First-principles data

Cd$_{7}$S$_{5}$Se$_{3}$Zn (P3m1, No. 156), neutral cadmium vacancy defect (site 3 of 7), 48-atom cell, μ$_{i}$ = μ$_{i}$(pure element)
functional: PBEsol
defect formation enthalpy ΔH$_{f}$: 3.87 eV

CuFe$_{2}$Ni$_{3}$ (P4/mmm, No. 123)
functional: PBEsol+SOC
calculated energy gap: 0.00 eV

Sc4PtNi2Au (R-3m), (10-10) surface, 6.6 Å film
functional: HSE06
calculated energy gap: 0.00 eV

orthorhombic barium metasilicate, (001)-oriented surface, 18.7 Å thin film
functional: PBEsol
surface energy: 0.43 J m-2

Y2ScRh3, (010) film, about 14 Å thick ({110} on the underlying cubic axes), with Pt for the outermost Rh
functional: r2SCAN
remark: doubtful
electronic density of states near the Fermi level (within about 0.2 eV): 0.419 states/eV per atom

Mg$_{8}$SiSn$_{3}$, (111)-oriented film, ~12 Å thick, outermost Mg replaced by Cd
functional: HISS+SOC
calculated energy gap: 0.30 eV

Hg$_{2}$S$_{3}$Zn (Cmc2$_{1}$, No. 36), (100)-oriented surface, 6.0 Å thin film
functional: r²SCAN+D3(BJ)
calculated minimum direct band gap: 1.932 eV

BaCaCdAs2 (Cmc21)
functional: PBEsol
volume per atom: 27.4 Å3/atom

HfIr6Si4 (P-6m2), neutral Hf-on-Ir antisite (11-fold site), 33-atom cell
functional: r²SCAN+SOC
electronic density of states near the Fermi level (within about 0.4 eV): 0.347 states/eV per atom

Rb2Zn3S4 (Ibam), Sb substituting for S, 1 in 16
functional: HSE06
calculated max. energy gap near E$_{F}$: 1.554 eV
calculated HOMO-LUMO gap: 1.390 eV
M$_{tot}$ per cell: 1 μ_B
highest spin magnetic moment among all atomic sites: 0.331 μ_B

CaMgAsO4F (C2/c), Sn substituting for As, 1 in 4
functional: PBEsol
M$_{tot}$ per cell: 1 μ_B
highest spin magnetic moment among all atomic sites: 0.431 μ_B

S$_{4}$TiZr, hafnium substitutional on zirconium in a sheet, 1 out of 6
functional: HSE12s
electron affinity (EA): 5.47 eV

Cd4ZnSeTe4 (Cm)
functional: r2SCAN
electron effective mass m*: 0.09 m_e

Cr$_{2}$HfN$_{4}$V (R3m, No. 160)
functional: PET-OMat-S (machine-learned potential)
volume per atom: 9.6 Å3/atom

Al$_{4}$Ru$_{5}$Ti (P4/mmm, No. 123), (110)-oriented surface, 8.5 Å thin film
functional: HSE06
electronic density of states near the Fermi level (within about 0.2 eV): 0.509 states/eV per atom

AlMn$_{6}$Sn$_{5}$Zr (P$\bar{6}$m2, No. 187), neutral zirconium antisite on the tin site (site 1 of 4), 39 atoms per supercell
functional: r2SCAN
electronic density of states near the Fermi level (within about 0.4 eV): 0.542 states/eV per atom
electron spin polarization in an energy window around E$_{F}$: -18.23 %
highest spin magnetic moment among all atomic sites: 2.666 μ_B